Q: What does r2SCAN give for CsAs3O8 [C2/c] (at a temperature of 600 K)?
A: The frequency below which heat is carried in 100 nm grains (50%) is 106 cm-1 and the frequency below which heat is carried in 100 nm grains (90%) is 405 cm-1.